nitrogen substituting for oxygen in amorphous InGaZnO4, at an O site originally bonded to Ga at 1.88 Å, Zn at 2.06 Å, Ga at 2.15 Å, In at 2.18 Å
functional: HSE06 (relaxed in HSE06)
remark: a learned potential made the glass; not checked against measurements, and a related check on crystals missed; one site in one model; may include the glass's own relaxation
transition level below conduction band (0/-1): 1.04 eV
transition level above valence band (0/-1): 1.38 eV